Calculated properties

- ZrTi4V2N7 in R3m: DFT (PBE) E_f -1.47 eV atom⁻¹